formula & symmetry & method & enthalpy of formation [eV/atom] \\
\hline
rhombohedral Mg$_{2}$TeSe & R3m & HSE06+D3 & -1.2 \\